Simulation summary

NiZn contact to Si (111) by r2SCAN with HSE06 band edges (remark: this method failed its lab check) -> n-SBH 0.58 eV, p-SBH 0.54 eV
monolayer SnSe2 on Ta(110) by r2SCAN+rVV10 with HSE06 band edges (remark: the sheet didn't stay whole; this method failed a lab check: a barrier's change between two contacts, against spectra) -> n-SBH 0.625 eV, p-SBH 0.81 eV
VNi3 contact to ZnO (10-10) by r2SCAN with HSE06 band edges (remark: this method failed its lab check) -> n-SBH -0.05 eV, p-SBH 2.55 eV
Co (0001) contact to WSSe monolayer (S side down) by r2SCAN+rVV10 with HSE06 band edges (remark: this method failed a lab check: a barrier's change between two contacts, against spectra) -> n-SBH 0.576 eV, p-SBH 1.354 eV
TaN (110) contact to WSi2N4 monolayer by r2SCAN+rVV10 with HSE06 band edges (remark: the sheet didn't stay whole; this method failed a lab check: a barrier's change between two contacts, against spectra) -> n-SBH 0.569 eV, p-SBH 2.125 eV
amorphous Hf0.6Tb0.4O1.8/WSe2 monolayer heterojunction by r2SCAN with hybrid band edges (remark: a learned potential made the glass; this method failed its lab check; 4f levels left out) -> conduction-edge offset (insulator relative to the semiconductor) 2.242 eV, valence-edge offset (barrier for holes) 2.011 eV
P63/mcm Sc5Ge3(0001) on C2/c ZrMo2O8(20-1) by r2SCAN+rVV10 with HSE06 band edges (remark: this method failed a lab check: a barrier's change between two metals on one substrate) -> n-SBH 0.51 eV, p-SBH 3.82 eV
film of Pm-3n V3Sn (110) on P4mm BaTiO3 (110) by r2SCAN+rVV10 with HSE06 band edges (remark: this method failed a lab check: a barrier's change between two metals on one substrate) -> n-SBH 0.04 eV, p-SBH 3.24 eV
film of Pm-3m YZn (110) on P-3m1 Mg3Nb6O11 (11-20) by r2SCAN+rVV10 with HSE06 band edges (remark: this method failed a lab check: a barrier's change between two metals on one substrate) -> n-SBH 0.62 eV, p-SBH 0.56 eV
Al (001) on a Sr-terminated SrHfO3 (101) (orthorhombic perovskite type) substrate by r2SCAN+rVV10 with HSE06 band edges -> n-SBH 1.06 eV
MnSi contact to Si (001), with segregated Pt by r2SCAN with HSE06 band edges (remark: this method failed its lab check) -> n-SBH 0.70 eV, p-SBH 0.42 eV
film of Pm-3m TmAu (111) on P41212 TeO2 (101) by r2SCAN+rVV10 with HSE06 band edges (remark: this method failed a lab check: a barrier's change between two metals on one substrate; 4f levels left out) -> n-SBH 0.63 eV, p-SBH 3.50 eV
film of R-3m Bi4Se3 (0001) on P4/nmm SmSF (001) by r2SCAN+rVV10 with HSE06 band edges (remark: this method failed a lab check: a barrier's change between two metals on one substrate; 4f levels left out) -> n-SBH 0.08 eV, p-SBH 1.96 eV
film of I4/m Hf5Te4 (110) on P21/m HfS3 (001) by r2SCAN+rVV10 with HSE06 band edges (remark: this method failed a lab check: a barrier's change between two metals on one substrate) -> n-SBH 0.10 eV, p-SBH 1.84 eV
CoIn2 contact to AlN (0001) by r2SCAN with HSE06 band edges (remark: this method failed its lab check) -> n-SBH 1.97 eV, p-SBH 3.63 eV
monolayer α-In2Se3 (octahedral In down) on W(100) by r2SCAN+rVV10 with HSE06 band edges (remark: the sheet didn't stay whole; this method failed a lab check: a barrier's change between two contacts, against spectra) -> n-SBH 0.10 eV, p-SBH 1.438 eV
Al_Si substitutional defect at the Si(001)/C49-TiSi2(010) interface, 1.69 x 10^14 cm^-2 by HSE06 (remark: a nearly equal site gives another shift; an idealized interface; the same calculation in r2SCAN failed its lab check) -> Φ_Bn 0.79 eV, SBH for holes 0.36 eV
Tl (0001) on a ThO2 (111) (fluorite type) substrate by r2SCAN+rVV10 with HSE06 band edges -> n-SBH 2.29 eV
Ni3Si contact to Si (001), with segregated N by r2SCAN with HSE06 band edges (remark: this method failed its lab check) -> n-SBH 0.62 eV, p-SBH 0.50 eV
film of Pmmn TaNi3 (010) on P4/nmm LaOF (100) by r2SCAN+rVV10 with HSE06 band edges (remark: this method failed a lab check: a barrier's change between two metals on one substrate) -> n-SBH 1.94 eV, p-SBH 4.45 eV
ZrSi2 contact to Si (110), with segregated W by r2SCAN with HSE06 band edges (remark: this method failed its lab check) -> n-SBH 0.53 eV, p-SBH 0.59 eV
amorphous Al0.9Hf0.1O1.55/MoS2 monolayer heterojunction by r2SCAN with hybrid band edges (remark: a learned potential made the glass; this method failed its lab check) -> conduction-edge offset (insulator relative to the semiconductor) 2.239 eV, valence-edge offset (barrier for holes) 2.779 eV
Pt contact to diamond (111) by r2SCAN with HSE06 band edges (remark: this method failed its lab check) -> n-SBH 4.37 eV, p-SBH 0.93 eV; vs expt.: Pt on C (diamond): Schottky barrier for holes = 2 eV (film, oxidised surface, B-doped CVD layer)
La contact to CdTe (110) by r2SCAN with HSE06 band edges (remark: this method failed a lab check: a barrier's change between two contacts on one III–V crystal; this method failed a lab check: a barrier's change between two nitrides or other such compounds on Si or Ge) -> n-SBH -0.14 eV, p-SBH 1.38 eV